Calculated properties

1. titanium nitride (space group Fm3̄m), F bound to the Ti vacancy, F coordinated by 3 Ti and 4 N, vacancy formation energy included, F from HF releasing H₂, removed Ti referenced to elemental Ti: r2SCAN+rVV10 on rescaled r2SCAN geometries (remark: not checked against measurements) E_sol (no ZPE) 6.35 eV, energy of solution corrected for zero-point vibrations using r2SCAN frequencies 6.31 eV